Computed values

## product complex of the gas-phase silylation Ni(Me-amd)2 + SiH4 → Ni(Me-amd)(SiH3) + HMe-amd, singlet; HMe-amd: N,N'-dimethylacetamidine, Me-amd: N,N'-dimethylacetamidinate
ωB97X-D3(BJ) results
scissile Ni–N bond distance: 1.90 Å
Mayer bond order of the Ni–N bond broken in the reaction: 0.54
scissile H–Si bond distance: 2.63 Å
Mayer bond order of the H–Si bond broken in the reaction: 0.03
d(Ni–Si) for the bond formed by the reaction: 2.23 Å
nickel-silicon bond order from Mayer analysis for the bond that the reaction forms: 0.91